Computed values

A (001) slab of lutetium orthoniobate (C2/m) (13.5 Å thin film) was studied in N12 (remark: doubtful: it includes the strain energy of another functional's geometry), where its surface formation energy equals 1.00 J m⁻².

A (100) slab of InAl2As3 (indium aluminum arsenide) (Pmn21) (4.1 Å thin film) was studied in DFT (r2SCAN), where its electron affinity χ equals 3.59 eV.

Silver replacing nickel in intermetallic MgNiAu6 (P4/mmm) (1 in every 4 substituted) was studied in PET-OMat-S (machine-learned potential), where its substitution energy E_sub equals -0.56 eV.

A (010) slab of BeHgZnTe3 (beryllium mercury zinc telluride) (Imm2) (8.5 Å thin film) was studied in hybrid DFT (HSE06), where its average distance from each atom to its closest neighbor equals 2.547 Å, its height difference between the highest and lowest nuclei in the film equals 6.862 Å and its minimum nearest-neighbour distance equals 2.381 Å.